Ti(CH3CH(CH3)O)4 adsorbed on Al-terminated Al3Ti(110) was studied in optB88-vdW//rev-vdW-DF2 (remark: the same calculation in rev-vdW-DF2 missed its lab check), where its adsorption energy (negative if bound) equals -3.47 eV and its formation energy (against Ti(s), CH4(g), H2O(g) and H2(g)) equals 0.33 eV.